Simulation summary

| formula | symmetry | case | lab value | method | result |
|---|---|---|---|---|---|
| tetragonal Na4OI2 (100) surface | I4/mmm, tetragonal | 11.6 Å slab | - | MACE-MPA-0 (machine-learned potential) | surface energy 0.25 J/m2 |
| monoclinic Zr2Co12GaSi6 | Pm, monoclinic | dopants far apart | - | GGA-PBEsol | interaction energy of the pair (negative for attraction) 0.484 eV |
| tetragonal InAl5 | P4/mmm, tetragonal | neutral In(Al) (site 3 of 3), 54-atom host supercell | - | r²SCAN | mean outward shift of the defect site's first shell of neighbours 0.068 Å; largest shift of a host atom 0.102 Å |
| orthorhombic lanthanum niobate (LaNbO4) | Cmc21, orthorhombic | - | LaNbO4 (monoclinic, C2/c): density 5.906 g/cm³ (powder, X-ray density, XRD unit cell) | HSE | density 6.024 g/cm³; mean distance to the nearest neighbour 2.007 Å; lattice constant a 3.923 Å; lattice constant b 14.68 Å; lattice constant c 5.663 Å; mean distance from Nb to its 6 nearest neighbours 1.985 Å |